Simulation summary

Within r2SCAN ΔSCF on r2SCAN+rVV10 geometries, a surface Y atom (bonded to 5 O, and to F of the adsorbate; 0.9 Å below the adsorbate-free surface's top heavy atom; one of 2 alike) beside reacted MoF6 (split into F5Mo (on O and Y) and F (on Y)) on bare (111) surface of cubic bixbyite Y₂O₃ (coverage 0.52 per nm²) (remark: its lab check passed, but had no case like this; other products may be lower; less sure for a transition metal in a compound) is found to have a core-level Y 3d5/2 binding-energy shift (relative to the substrate's own line) of 0.36 eV, an initial-state part of the Y 3d5/2 shift (relative to the substrate's own line) of 0.24 eV and a final-state (screening) part of the Y 3d5/2 shift (relative to the substrate's own line) of 0.12 eV.